We ran DFT-r2SCAN on S(O)–V(O) in beta-gallium oxide (at O sites with 3 Ga neighbors (average 1.91 Å) and 4 Ga neighbors (average 2.01 Å), spin moment 0 μB in the +2 charge state and 1 μB in the +1 charge state, with the +1 charge state in a metastable structure) (remark: one charge is never the lowest (negative U); one charge would lose its carrier to a band; the host also self-traps holes; such values missed their lab check) and found that its emission width at 0 K (hole capture at charge +1) is 0.51 eV.
We ran DFT-HSE06 on S(O)–V(O) in monoclinic hafnium oxide in P21/c, #14 (at O sites with 3 Hf neighbors (average 2.08 Å) and 3 Hf neighbors (average 2.08 Å), spin moment 1 μB in the +3 charge state and 0 μB in the +2 charge state, with the +2 charge state in a metastable structure) (remark: it has rearranged away from the named sites; one charge is never the lowest (negative U); such values missed their lab check) and found that its emission width at 0 K (electron capture at charge +3) is 0.57 eV.
We ran DD-r²SCAN on Ca(Al)–V(Al) in aluminum nitride (M_tot = 1 μ_B at q = +1, M_tot = 0 μ_B at q = 0) (remark: the same atoms are lower as another defect; such values missed their lab check) and found that its emission width at 0 K (electron capture at charge +1) is 0.57 eV and its emission width at 0 K (hole capture at charge 0) is 0.44 eV.
When a Hg(Mg) center in magnesium oxide (M_tot = 1 μ_B at q = -1, M_tot = 0 μ_B at q = -2) is calculated with DFT-HSE06 (remark: such values missed their lab check), the emission width at 0 K (hole capture at charge -2) is 0.68 eV.
When N(O)–V(O) in sapphire (alumina) (M_tot = 1 μ_B at q = +2, M_tot = 0 μ_B at q = +1, metastable state at q = +2) is calculated with DFT-HSE06 (remark: such values missed their lab check), the emission width at 0 K (electron capture at charge +2) is 0.79 eV.
When Mg(Si)–Si(N) in beta-silicon nitride in P63/m, #176 (N site surrounded by 3 Si atoms averaging 1.74 Å away, m_tot(q = +2) = 1 μB, m_tot(q = +1) = 0 μB, q = +1 not in its ground-state configuration) is calculated with DD-r²SCAN (remark: it has rearranged away from the named sites; a lower electronic state was found; such values missed their lab check), the emission width at 0 K (electron capture at charge +2) is 0.49 eV and the emission width at 0 K (hole capture at charge +1) is 0.55 eV.
We ran HISS on a Mn(In) center in bixbyite indium oxide (In site surrounded by 6 O atoms averaging 2.18 Å away, m_tot(q = +1) = 3 μB, m_tot(q = 0) = 4 μB, q = 0 not in its ground-state configuration) (remark: the host also self-traps holes; such values missed their lab check) and found that its emission width at 0 K (hole capture at charge 0) is 0.50 eV.
We ran DFT-HSE06 on C(Si)–S(Si) in silicon (M_tot = 1 μ_B at q = +1, M_tot = 0 μ_B at q = 0) (remark: such values missed their lab check) and found that its emission width at 0 K (electron capture at charge +1) is 0.15 eV and its emission width at 0 K (hole capture at charge 0) is 0.15 eV.
We ran DD-r²SCAN on Sb on Hf's site in HfZrO4 in Pc (net spin 0 μB at charge +1 and 1 μB at charge 0) (remark: one charge is never the lowest (negative U); the host also self-traps holes; such values missed their lab check) and found that its emission width at 0 K (hole capture at charge 0) is 0.57 eV.
When Mn on B's site in BN in F-43m (net spin 4 μB at charge 0 and 5 μB at charge -1) is calculated with HISS (remark: such values missed their lab check), the emission width at 0 K (electron capture at charge 0) is 0.64 eV.
When a Ni(Y) center in cubic yttrium oxide (on Y bonded to 6 O at 2.28 Å on average, magnetization 1 μB per cell at charge 0 and 2 μB per cell at charge -1) is calculated with HISS (remark: such values missed their lab check), the emission width at 0 K (electron capture at charge 0) is 0.68 eV.
When F(O)–V(O) in α-quartz silica in P3221, #154 (M_tot = 1 μ_B at q = +2, M_tot = 0 μ_B at q = +1, metastable state at q = +1) is calculated with HISS (remark: one charge is never the lowest (negative U); the pair isn't bound at some charges; such values missed their lab check), the emission width at 0 K (electron capture at charge +2) is 0.70 eV and the emission width at 0 K (hole capture at charge +1) is 0.62 eV.
When a N(O) center in anatase (titanium dioxide) (M_tot = 1 μ_B at q = +2, M_tot = 0 μ_B at q = +1, metastable state at q = +2) is calculated with DFT-HSE06 (remark: one charge is never the lowest (negative U); the host also self-traps holes; such values missed their lab check), the emission width at 0 K (hole capture at charge +1) is 0.57 eV.
When P on Ge's site next to a vacancy of Ge in diamond-cubic Ge in Fd-3m (net spin 1 μB at charge 0 and 0 μB at charge -1) is calculated with DD-r²SCAN (remark: the spin is unsure; depends on the cell's size; such values missed their lab check), the emission width at 0 K (electron capture at charge 0) is 0.08 eV and the emission width at 0 K (hole capture at charge -1) is 0.04 eV.
We ran HISS on a Bi(Zr) center in monoclinic zirconia in P21/c, #14 (M_tot = 0 μ_B at q = +1, M_tot = 1 μ_B at q = 0) (remark: one charge is never the lowest (negative U); such values missed their lab check) and found that its emission width at 0 K (electron capture at charge +1) is 0.69 eV.
When an Al(Sn) center in rutile tin dioxide (M_tot = 1 μ_B at q = 0, M_tot = 0 μ_B at q = -1) is calculated with DD-r²SCAN (remark: such values missed their lab check), the emission width at 0 K (electron capture at charge 0) is 0.56 eV.
We ran DFT-HSE06 on an Au(Zn) center in zinc oxide (M_tot = 1 μ_B at q = +2, M_tot = 0 μ_B at q = +1) (remark: such values missed their lab check) and found that its emission width at 0 K (electron capture at charge +2) is 0.39 eV.
When a Sb(La) center in hexagonal lanthanum oxide (M_tot = 1 μ_B at q = +1, M_tot = 0 μ_B at q = 0) is calculated with DFT-HSE06 (remark: one charge is never the lowest (negative U); the host also self-traps holes; such values missed their lab check), the emission width at 0 K (hole capture at charge 0) is 0.46 eV.